Computed values

We ran r²SCAN on an Al2B2N3P(010) slab [Cm] (5.4 Å film) and found that its ionization potential is 5.06 eV.

We ran PBE on a TiSiO4(100) slab [C2/m] (4.4 Å film) and found that its ionization potential is 6.00 eV.

When the (11-20) surface of rhombohedral Al4C3 [R-3m] (5.0 Å film) is calculated with B3LYP, the ionization potential is 5.07 eV.

When a neutral Sn vacancy (next to 5 S and 1 Se) in a sheet of TiSn3S7Se (36-atom cell) is calculated with revPBE (remark: doubtful), the ionization potential is 5.80 eV.

We ran PBE on a SnGeTe2(010) slab [Cm] (6.4 Å film) and found that its ionization potential is 4.54 eV.

We ran PBEsol on an In3Al2AsSb4(11-20) slab [R3m] (6.7 Å film) and found that its ionization potential is 4.85 eV.

When the (001) surface of gamma-SnF2 [P41212] (8.2 Å film) is calculated with PBEsol, the ionization potential is 5.80 eV.

When a monoclinic GaAlO3(100) slab (6.0 Å film) is calculated with HSE06@PBE, the ionization potential is 8.56 eV.

When a sheet of SnGeSe4 [P2/m] (2 layers) is calculated with revPBE+D3(BJ), the ionization potential is 5.76 eV.

When a wurtzite SiC(10-10) slab (10.7 Å film, hydrogen-capped) is calculated with r2SCAN+rVV10, the ionization potential is 5.16 eV.

We ran PBEsol+D3 on an AlB2N3(100) slab [I-4m2] (5.4 Å film) and found that its ionization potential is 5.72 eV.

When a sheet of MnCl3 [P3_212] (2 layers) is calculated with PBE (remark: not the ground state), the ionization potential is 6.53 eV.

We ran PBEsol on a Mg2CdZnO4(11-20) slab [P3m1] (8.3 Å film) and found that its ionization potential is 5.68 eV.

When a sheet of Hf3ZrS4Se4 [P3m1] (2 layers) is calculated with LDA (remark: doubtful), the ionization potential is 5.87 eV.

When a sheet of SiSe2 is calculated with HSE06, the ionization potential is 6.64 eV.

We ran PBEsol on a Pb2SSe(100) slab [P4/nmm] (4.3 Å film) and found that its ionization potential is 4.84 eV.